First-principles data

| formula | symmetry | system | method | orientationally averaged lattice thermal conductivity κ_lat with boundary scattering in 20 nm grains and the mass of one element changed (r²SCAN-BTE, T = 300 K) [W/mK] |
|---|---|---|---|---|
| Zr3SiO8 | P-43m | temperature: 300, grain: 20, mass of: Zr, mass: 47.9 | Boltzmann equation in r²SCAN, with Zr's mass set to 47.9 | 4.50 |
| ZnSc2O4 | Fd-3m | temperature: 300, grain: 20, mass of: Sc, mass: 102.9 | Boltzmann equation in r²SCAN, with Sc's mass set to 102.9 | 3.87 |